Computed values

PBEsol gives tetragonal calcium lead titanium oxide CaPbTi2O6 in P4/mmm, #123 (under 2 GPa) an a-axis length of 5.479 angstrom, a lattice constant c of 3.872 angstrom, a density ρ of 6.271 g/cc, a nearest-neighbor distance averaged over all atoms of 2.094 angstrom, a minimum distance from Ca to its nearest neighbors of 2.709 angstrom and a largest Ca–ligand distance in the first coordination shell of 2.740 angstrom.